Simulation summary

Within r²SCAN, Gd2RhPt (Fm-3m) is found to have a volume of 21.1 Å³ per atom.
Within r²SCAN, LuBi(BO3)2 (P-1) is found to have a volume of 12.1 Å³ per atom.
Sr4Mn3SnO12 (Im-3m) was studied in r2SCAN+U, where its volume equals 11.6 Å³ per atom.
SrSiP2 (I-42d) was studied in r2SCAN+rVV10, where its volume equals 22.7 Å³ per atom.
Au2CdSn7 (R3m) was studied in r²SCAN, where its volume equals 29.7 Å³ per atom.
Within r²SCAN, BaCaPt (Pnma) is found to have a volume of 30.7 Å³ per atom.
Within r2SCAN+rVV10, LaSeBr (P2_1/c) is found to have a volume of 32.1 Å³ per atom.
Within r2SCAN+rVV10, BiB3S4Cl (P-1) is found to have a volume of 18.4 Å³ per atom.
Ra2NiPoO6 (R-3m) was studied in r2SCAN+U, where its volume equals 15.4 Å³ per atom.
Within r²SCAN, CaGe3 (I4/mmm) is found to have a volume of 20.8 Å³ per atom.
Rb2MgCrF6 (I4/mmm) was studied in r2SCAN+U, where its volume equals 14.4 Å³ per atom.
Gd2Re2Ni15 (R-3m) was studied in r²SCAN, where its volume equals 12.7 Å³ per atom.